Calculated properties

Pt5Ag (P-3m1); DFT (r2SCAN); formation energy: -0.01 eV per atom
chalcopyrite MgGeAs<sub>2</sub>; DD-r2SCANH with spin-orbit coupling; calculated band gap: 1.67 eV